First-principles data

At the r2SCAN+rVV10 level, P63/mmc Mo2GaC(0001) on Pm-3m PrCd(111) shows a work of interfacial separation of 3.17 J/m2, a minimum atom–atom distance between film and substrate of 2.88 Å and a Φ(Mo₂GaC) − Φ(PrCd) of 0.97 eV.
At the r2SCAN+rVV10 level, PrMg(100) [Pm-3m] on top of SrO₂(001) [I4/mmm] (remark: this method failed a lab check: work of separation) shows a work of interfacial separation of 8.10 J/m2.
At the r2SCAN+rVV10 level, the Si-terminated caesium chloride-type RuSi(111)–Ba(110) interface shows a work of separation (WoS) of 2.19 J/m2, a work of adhesion Wad (at most 2γ_metal) of 0.80 J/m2, a wetting angle of 0 deg and a film–substrate separation of 2.11 Å.
At the r2SCAN+rVV10 level, Mo₂C(101) [Pbcn] on top of HfO₂(101) [P4₂/nmc] (remark: this method failed a lab check: work of separation) shows a work of interfacial separation of 1.88 J/m2.
According to r2SCAN+rVV10, the delafossite-type PdCoO₂(01−12)–CuPd(110) interface has a work of separation (WoS) of 2.18 J/m2, a work of adhesion Wad (at most 2γ_metal) of 2.18 J/m2, a wetting angle of 83 deg and a film–substrate separation of 1.82 Å.
At the r2SCAN+rVV10 level, Pnma PtSi(101) on P63/mmc Mg3BN3(10-10) (remark: this method failed a lab check: work of separation) shows a work of interfacial separation of 1.64 J/m2.
According to r2SCAN+rVV10, ZrH₂(101) [I4/mmm] on top of Sr₃Ti₂O₇(001) [I4/mmm] (remark: this method failed a lab check: work of separation) has a work of interfacial separation of 0.98 J/m2.
According to r2SCAN+rVV10, the Mo-terminated cubic perovskite-type SrMoO₃(001)–Mo(110) interface has a work of separation (WoS) of 3.26 J/m2, a work of adhesion Wad (at most 2γ_metal) of 3.26 J/m2, a wetting angle of 92 deg and a film–substrate separation of 1.88 Å.
According to r2SCAN+rVV10, Ag₂SiS₃(001) [P2₁/c] on top of ScAuSn(100) [F-43m] has a work of interfacial separation of 1.46 J/m2, a minimum atom–atom distance between film and substrate of 2.66 Å and an interfacial dipole shift of -0.10 eV.
According to r2SCAN+rVV10, P-4m2 AlInAs2(112) [zincblende (110)] on I4mm BaSrTi2O6(100) [perovskite (110)] has a work of interfacial separation of 1.29 J/m2, a minimum atom–atom distance between film and substrate of 1.80 Å and an interfacial dipole shift of 1.27 eV.
According to r2SCAN+rVV10, the CrB-type YSi(010)–CoAl(110) interface has a work of separation (WoS) of 2.42 J/m2, a work of adhesion Wad (at most 2γ_metal) of 2.42 J/m2, a wetting angle of 96 deg and a film–substrate separation of 2.36 Å.
According to r2SCAN+rVV10, CdS(11-20) [P6₃mc] on top of BiCuS₂(001) [Pnma] has a work of interfacial separation of 0.35 J/m2, a minimum atom–atom distance between film and substrate of 2.35 Å and an interfacial dipole shift of -0.10 eV.
According to r2SCAN+rVV10, the Si-terminated caesium chloride-type RuSi(111)–CuZn(110) interface has a work of separation (WoS) of 2.46 J/m2, a work of adhesion Wad (at most 2γ_metal) of 2.46 J/m2, a wetting angle of 58 deg and a film–substrate separation of 1.72 Å.
According to r2SCAN+rVV10, Sb₂Te₃(0001) [R-3m] on top of BaAgP(0001) [P6₃/mmc] has a work of interfacial separation of 0.81 J/m2, a minimum atom–atom distance between film and substrate of 3.55 Å and an interfacial dipole shift of 2.95 eV.
At the r2SCAN+rVV10 level, Cu₂HgSiS₄(110) [Pmn2₁] on top of ZnRh₂O₄(111) [Fd-3m] shows a work of interfacial separation of 1.26 J/m2, a minimum atom–atom distance between film and substrate of 2.00 Å and an interfacial dipole shift of 0.77 eV.
At the r2SCAN+rVV10 level, Ag(111) on Nb2O5(110) (B-type pentoxide structure) (remark: this method failed a lab check: a work of adhesion's change between two substrates) shows a work of separation (WoS) of 0.73 J/m2, a work of adhesion Wad (at most 2γ_metal) of 0.73 J/m2 and a wetting angle of 114 deg.
At the r2SCAN+rVV10 level, CoO(100) [Fm-3m] on top of BN(110) [F-43m] shows a work of interfacial separation of 1.06 J/m2, a minimum atom–atom distance between film and substrate of 1.46 Å and an interfacial dipole shift of -0.88 eV.
According to r2SCAN+rVV10, TaO₂(110) [P4₂/mnm] on top of Y₂SiO₅(20-1) [C2/c] (remark: this method failed a lab check: work of separation) has a work of interfacial separation of 1.34 J/m2.
According to r2SCAN+rVV10, Cu₂SiSe₃(010) [Cc] on top of NaMgF₃(001) [Pnma] has a work of interfacial separation of 0.56 J/m2, a minimum atom–atom distance between film and substrate of 1.76 Å and an interfacial dipole shift of 1.62 eV.
According to r2SCAN+rVV10, Fm-3m Ni(100) on R3c LiNbO3(11-20) (remark: this method failed a lab check: work of separation) has a work of interfacial separation of 1.88 J/m2.
At the r2SCAN+rVV10 level, TiTc(110) [Pm-3m] on top of InP(110) [F-43m] (remark: this method failed a lab check: work of separation) shows a work of interfacial separation of 2.83 J/m2.
According to r2SCAN+rVV10, SrBi₂O₄(100) [C2/m] on top of GeSe(001) [Pnma] has a work of interfacial separation of 0.20 J/m2, a minimum atom–atom distance between film and substrate of 3.40 Å and an interfacial dipole shift of -0.27 eV.
According to r2SCAN+rVV10, P21/m MoTe2(001) on F-43m SiGe(110) (remark: this method failed a lab check: work of separation) has a work of interfacial separation of 0.34 J/m2.
According to r2SCAN+rVV10, Ru₄Si₃(001) [Pnma] on top of Ca(100) [Fm-3m] has a work of interfacial separation of 2.74 J/m2, a minimum atom–atom distance between film and substrate of 2.80 Å and a Φ(Ru₄Si₃) − Φ(Ca) of 1.82 eV.
According to r2SCAN+rVV10, Im-3m V(111) on Pnma GeS(100) (remark: this method failed a lab check: work of separation) has a work of interfacial separation of 3.57 J/m2.
At the r2SCAN+rVV10 level, Fddd Sc2Se3(001) on P42/nmc Zn3P2(100) shows a work of interfacial separation of 1.20 J/m2, a minimum atom–atom distance between film and substrate of 2.44 Å and an interfacial dipole shift of -0.44 eV.
According to r2SCAN+rVV10, MgF₂(101) [P4₂/mnm] on top of AlInN₂(110) [Pmc2₁] [wurtzite (10-10)] has a work of interfacial separation of 1.11 J/m2, a minimum atom–atom distance between film and substrate of 1.78 Å and an interfacial dipole shift of 0.13 eV.
According to r2SCAN+rVV10, AgInTe₂(110) [I-42d] on top of CdZnTe₂(100) [P-4m2] [zincblende (110)] has a work of separation (WoS) of 0.76 J/m2, a d_min across the interface of 2.61 Å and a potential step due to the interface dipole of -0.02 eV.
According to r2SCAN+rVV10, YSi₂(001) [I4₁/amd] on top of BaMg₂As₂(10-11) [P-3m1] (remark: this method failed a lab check: work of separation) has a work of interfacial separation of 0.80 J/m2.
At the r2SCAN+rVV10 level, Fm-3m NbN(100) on R-3m GeSb2Te4(0001) (remark: this method failed a lab check: work of separation) shows a work of interfacial separation of 0.70 J/m2.
According to r2SCAN+rVV10, RuGa₂(001) [Fddd] on top of KPrTe₂(0001) [R-3m] has a work of interfacial separation of 0.33 J/m2, a minimum atom–atom distance between film and substrate of 3.23 Å and an interfacial dipole shift of 2.09 eV.
At the r2SCAN+rVV10 level, Co₂Si(101) [Pnma] on top of BAs(110) [F-43m] (remark: this method failed a lab check: work of separation) shows a work of interfacial separation of 2.79 J/m2.